Task: estimate the PET-OMat-S (machine-learned potential) result for ordered Hg<sub>0.25</sub>Zn<sub>0.75</sub>Se in P-43m.
Answer: E<sub>f</sub> -0.57 eV atom⁻¹

Q: What does PBEsol give for ordered PbSi<sub>0.25</sub>Ge<sub>0.75</sub> in P3m1 (-0.75% biaxial strain in the (10-10) plane)?
A: The lowest ω<sub>opt</sub>(Γ) (< 0 if imaginary) is 20.99 1/cm.